According to PBEsol, FeIrCaGe2 (I-4m2, #119) has a lowest zone-centre optic mode frequency (negative when imaginary) of 109.6 1/cm.
According to r2SCAN, Ti substituting for Sn in Cu2ZnSnS4 (I-42m) (1 in 5) has a substitution energy of -2.66 eV.
At the PBEsol+DMFT level, the (110) surface of Ti3TaCoAl5 (P4mm) (4.0 Å film) shows a largest long-lived d-shell local moment in the paramagnetic state of 0.692 μ_B, a largest instantaneous d-shell moment m_inst of 1.750 μ_B and a quasiparticle mass enhancement of 1.760.
According to PBEsol, Cr2TaZrO8 (Cmmm, #65) has an average DOS within approximately ±0.4 eV of the Fermi level of 0.275 states/eV per atom, a spin polarization P close to the Fermi level of 100 % and a maximum local spin moment of 2.165 μ_B.
At the PBEsol level, a neutral Ga vacancy (site 1 of 4) in InGa4NAs4 (R3m) (40-atom cell) (remark: doubtful) shows a total spin moment per cell of 0.271 μ_B and a maximum local spin moment of 0.031 μ_B.
According to r2SCAN, Sn4Sr4O11 (Pm, #6) has a lattice parameter along the a axis of 5.796 angstrom, a b of 7.876 angstrom and a c-axis length of 5.825 angstrom.
According to MVS, a substitutional Zn impurity at the Al site (Zn_Al) in AlGaInSb3 (Amm2, #38) (sublattice concentration 1/4) has an average DOS within approximately ±0.4 eV of the Fermi level of 0.267 states/eV per atom.
At the r2SCAN level, Ag3MnS4 (I-42m, #121) shows an average DOS within approximately ±0.2 eV of the Fermi level of 0.352 states/eV per atom, a spin polarization P close to the Fermi level of 80.05 % and a maximum local spin moment of 2.611 μ_B.